Simulation summary

When ordered SiS0.5Se1.5 [C2] is calculated with DFT-PBEsol, the bulk modulus K is 24 GPa.

When ordered MnAlSi0.25Ge0.75 [I4mm] is calculated with SevenNet-l3i5 (machine-learned potential), the bulk modulus K is 141 GPa.

When CrFe2ScN [P4/mmm] is calculated with PET-OMat-S (machine-learned potential), the bulk modulus K is 114 GPa.

When Hf2PtS4Se2 [P3m1] is calculated with PET-OMat-S+D3(BJ) (machine-learned potential), the bulk modulus K is 44 GPa.